YGeTe3 in P-31m was studied in r2SCAN, where its ΔH_f equals -0.89 eV/atom.

A (311)-oriented surface of magnesiocoulsonite (MgV2O4) was studied in PET-MAD, on structures that it relaxed and DFT didn't (remark: on (311)), where its H2 dissociation barrier starting from the gas-phase molecule, with energies and relaxed structures from a machine-learned interatomic potential equals 0.00 eV.

a Lu1 Mg2 Ni1(010) slab in Cmcm, No. 63 (slab: large) was studied in RPBE, where its RPBE ΔE_ads(*H) equals -0.03 eV, its RPBE-calculated adsorption energy E_ads for CO equals -0.36 eV and its RPBE adsorption energy of H relative to that of CO equals 0.33 eV.

Within r²SCAN+U, an As1 O5 V1(100) slab in P2_12_12_1, No. 19 (on: cation) is found to have an E_ad of H2O on a metal(loid) cation of -0.04 eV, an E_ad of NH3 on a metal(loid) cation of -0.93 eV and a cation-site adsorption energy of H2O relative to that of NH3 of 0.89 eV.

an Au5 Ca6(011) slab in Immm, No. 71 was studied in r2SCAN, where its surface energy γ equals 0.71 J/m^2.

Co2 Nd2 O8 Sr1 Th1 in P4/mmm, No. 123 was studied in HSE06, where its ΔH_f equals -2.88 eV/atom.

Within r2SCAN, an Ir2 O1 Sn1 Ti3(111) slab in Fd-3m, No. 227 is found to have a surface energy γ of 1.69 J/m^2.

Within r2SCAN, an Al2 N6 W3(0001) slab in P6_3/mcm, No. 193 is found to have a surface energy γ of 2.45 J/m^2.

Within HSE06, Ba2 Bi1 O6 Ru1 in P6_3/mmc, No. 194 is found to have a calculated VBM–CBM gap of 0.87 eV.

Within r2SCAN, F4 H2 Sr1 in Fddd, No. 70 is found to have an incompressibility of 48 GPa.

Within r2SCAN, Pd6 Sc1 Sn1 in P4/mmm, No. 123 is found to have a volume per atom of 15.9 Å³/atom.

Within r²SCAN+rVV10, Ba2ScInSe5 in Cmc21 is found to have a magnetization M of 0.00 μB per atom.

ordered Ba0.5Sr4Ca0.5Si2Se4 in Pmn2_1, No. 31 was studied in r2SCAN, where its incompressibility equals 41 GPa.

Within r²SCAN+rVV10, an ordered Cd0.8Zn0.2O(170) slab in Cmc2_1, No. 36 is found to have a surface energy γ of 1.04 J/m^2.

Within PBEsol, the (0001) surface of Ti9O2N8 in R-3m is found to have a WF of 5.63 eV.

Within r2SCAN, AcInO3 in Pnma is found to have a modulus of elasticity in shear of 63 GPa and a Young's modulus of 166 GPa.

a Heusler MgNi2In(221) slab (spin polarization neglected) was studied in r2SCAN, where its surface energy γ equals 1.44 J/m^2.

Within r²SCANh, In15 Ir1 O40 Si8 in P2, No. 3 is found to have a magnetization M of 0.00 μB per atom.

Within r2SCAN, N1 Pt2 Zr2 in P-3m1, No. 164 is found to have a density of 11.92 g/cm^3, a decomposition energy ΔE_d (compound minus competing phases) of 354 meV/atom, an energy of cohesion of 6.63 eV/atom and an electronic DOS g(E_F) of 0.59 per eV per atom.

A neutral missing Zn atom in Al2 Zn3 Zr1 in P4/mmm, No. 123 (Zn-rich) was studied in r2SCAN, where its defect formation energy equals 0.64 eV.

Hg8 Mo1 P15 in Cm, No. 8 was studied in r²SCAN+rVV10, where its magnetization M equals 0.00 μB per atom.

Within r²SCAN+rVV10, TiF6 in C2/m is found to have a magnetization M of 0.29 μB per atom.

Within r²SCAN+rVV10, Te6 Zr5 in P-3m1, No. 164 is found to have a magnetization M of 0.00 μB per atom.

Within r²SCAN for the defects, against the other code's G0W0 band edges, ordered Sr0.5Ca1.5NF in P2/c, No. 13 is found to have a p-type doping limit above the G0W0 VBM of 1.30 eV.

Within r2SCAN, K1 O2 Sc9 Zr4 in P-6m2, No. 187 is found to have an incompressibility of 69 GPa.

Within HSE06, rutile MgF2 is found to have a calculated smallest valence-to-conduction band separation at the same k-point of 9.47 eV. As measured, it has an optical gap of 11.8 eV (single crystal, approximate one-photon absorption edge).

S2 Sr3 Te1 in C2/m, No. 12 was studied in r²SCAN+rVV10, where its incompressibility equals 47 GPa.

Within r²SCAN+rVV10, Cd8 Cu16 Se8 Sn7 Tc1 Te24 in Cm, No. 8 is found to have an incompressibility of 55 GPa.

I1 P1 S2 Zn4 in I-42m, No. 121 was studied in r2SCAN, where its density equals 4.52 g/cm^3, its decomposition energy ΔE_d (compound minus competing phases) equals 49 meV/atom and its energy of cohesion equals 2.71 eV/atom.

O5 Ti1 Tl2 in C2/c, No. 15 was studied in r²SCAN+rVV10, where its magnetization M equals 0.00 μB per atom.

an Al2 S3 Se1 Zn1(001) slab in Pnma, No. 62 was studied in r²SCAN+rVV10, where its surface energy γ equals 0.22 J/m^2.

Within r2SCAN, Ag2 Ba1 Ge1 S4 in I222, No. 23 is found to have a density of 4.80 g/cm^3 and an energy of cohesion of 3.85 eV/atom. Experimentally, Ag2 Ba1 Ge1 S4 (tetragonal, I-42m) has a density of 4.93 g/cm³ (calculated from X-ray cell).